Simulation summary

Formula; Symmetry; Method; Result
CdGaAlTe4; I-4; r2SCAN+rVV10; mean atomic volume 32 A^3/atom
Sr4BiAsN; Cmcm; r2SCAN+rVV10; formation energy from the elements -1.1 eV/atom
Re2N; P6_3/mmc; r2SCAN; "N_5d(EF) of Re in states/(eV·Re atom) 0.43; N_2p(EF) of N in states/(eV·N atom) 0.11"
Ta2MoO6; P42/mnm; r2SCAN+U; "G-modulus 92.8 GPa; tensile modulus 245 GPa; Poisson's ratio 0.32; ρ_calc 8.56 g/cm³; inverse volume compressibility 226 GPa; universal anisotropic index 2.1"